Simulation summary

Task: estimate the r2SCAN+rVV10 result for NaSr2InCl6 in R3.
Answer: In NQCC (absolute value) 50.2 MHz and highest-frequency In NQR line 8.37 MHz